DFT results

Y<sub>3</sub>Sn<sub>2</sub>Ge<sub>2</sub> (space group Cmcm) was studied in PET-MAD-S 1.6 (machine-learned potential), where its formation energy equals -0.8 eV per atom.